Computed values

At the HSE06 level, ordered Cd0.5Zn0.5BeTe2 in Pc shows a calculated smallest direct band-gap energy E_g,dir of 2.76 eV. According to r2SCAN, the (001) Ga4Au7Ni12 surface in C2/m has a ΔE_ads(COOH) at the r²SCAN level of -0.93 eV, a ΔE_ads(HCOO) at the r²SCAN level of -0.91 eV and an E_ads(COOH) − E_ads(HCOO) (r2SCAN) of -0.02 eV. At the r2SCAN level, Ga15Co16Mo16 in I-43m shows a G of 74 GPa and a Young's modulus of elasticity of 198 GPa. According to r2SCAN, stannous phosphite (SnHPO3) in R3 has a net magnetization of 0.00 μ_B/atom. At the r2SCAN level, the (0001) Ti4InN3 surface in P63/mmc shows a work function of 4.48 eV. At the r2SCAN+U level, MoY2O6 in C2/c shows a G of 57 GPa and a Young's modulus of elasticity of 149 GPa. According to r2SCAN, the (001) Pt3Ni4Co2 surface in C2/m (slab: large) has a ΔE_O* (r2SCAN) of 0.77 eV. According to the study of a defect (r2SCAN+rVV10, against HSE06's band edges), an interstitial H atom in chalcopyrite BeGeAs2 has a formation energy of the defect with the Fermi level at mid-gap, under growth conditions that favour it of 2.16 eV. According to r2SCAN+rVV10, aluminum orthotantalate (AlTaO4) in I41md has a DOS effective mass of electrons m_de of 1.58 m_0, a hole DOS mass of 1.77 m_0, a minimum interband spacing to the next-higher band over near-edge electron states of 0.59 eV, a smallest principal value of the conduction-band effective mass tensor of 0.71 m_0, an electron effective mass in the heaviest direction of 2.43 m_0 and an absolute CBM offset between spin channels of 0.00 eV. According to r2SCAN+rVV10, AuCs2 in P-3m1 has a cell volume per atom of 64.9 Å3/atom. According to OFR2, GaNbMn2 in Fm-3m has a cell volume per atom of 13.1 Å3/atom. At the r2SCAN level, Sn8Ag2Pt6H in Amm2 (no spin) shows a cell volume per atom of 20.1 Å3/atom.